Simulation summary

Task: estimate the TASK result for interstitial carbon near the interfaces of SiO2 with the two polar faces of 4H-SiC (model 3) (a-SiO2 on 4H-SiC(0001), Si face, interface 1, 4.9 Å into the SiO2, neighbours 1 O, 1 Si at q = +2, 1 O, 2 Si at q = -1) (remark: one site in one model; includes a wider rearrangement of the stack; the same calculation in HSE06 missed its lab check).
Answer: effective correlation energy U (charge 0) 3.15 eV

Q: What does TASK give for N on O's site near the interface of amorphous HfO2 on amorphous InGaZn4O7 (5.5 Å into the amorphous HfO2 from interface 2, at a site bonded to 4 Hf) (remark: one site in one model; includes a wider rearrangement of the stack; not converged with the cell's size; the same calculation in HSE06 missed its lab check)?
A: The effective correlation energy U (charge +4) is -0.36 eV, the effective correlation energy U (charge +3) is 0.72 eV, the effective correlation energy U (charge +2) is -0.13 eV, the effective correlation energy U (charge +1) is -0.53 eV and the effective correlation energy U (charge 0) is -0.54 eV.

Task: estimate the HSE result for substitutional N on the O site near the interface of SiO2 on the polar faces of GaN (amorphous SiO2 on GaN(0001) (Ga face), interface no. 1, 1.3 Å from the interface into the SiO2, nearest neighbours 1 Ga + 1 Si) (remark: one site in one model; includes a wider rearrangement of the stack; this method missed its lab check).
Answer: effective correlation energy U (charge +1) 0.14 eV

Q: What does HSE give for Mg on Hf's site near the interface of monoclinic HfO2(001) on amorphous SiO2 (1.2 Å into the monoclinic HfO2 from interface 2, at a site bonded to 7 O) (remark: one site in one model; involves a charge at which the stack's own anions bond to each other; this method missed its lab check)?
A: The effective correlation energy U (charge +1) is -0.49 eV, the effective correlation energy U (charge 0) is 0.61 eV and the effective correlation energy U (charge -1) is 0.03 eV.

Task: estimate the TASK result for an As vacancy near the interface of Al2O3 on In0.5Ga0.5As(110) (0.6 Å into the In0.5Ga0.5As from interface 1, the upper (110) face of In0.5Ga0.5As against Al2O3, at a site bonded to 1 Al + 2 Ga + 1 In) (remark: one site in one model; the same calculation in HSE06 missed its lab check).
Answer: effective correlation energy U (charge +2) -0.27 eV and effective correlation energy U (charge +1) 1.02 eV